First-principles data

crystal  space group  system  experimental value  theory  remark  highest zone-center phonon [cm⁻¹]
Cr-Rh compound Cr₂Rh  Fd3̄m  -  -  HISS  without LO-TO splitting  312
BC8 Si  -  +1% biaxial strain in the (110) plane  unstrained Si (Fd-3m): highest zone-centre phonon = 520 cm⁻¹ (Raman scattering)  DFT-PBEsol  without LO-TO splitting  447
Cd2Fe3Si  R-3m  +1.6% biaxial strain in the (0001) plane  -  DFT (r2SCAN)  without LO-TO splitting  410
Ag2 As1 Cu1 S4  I4̄  -  -  DFT-PBEsol  without LO-TO splitting  341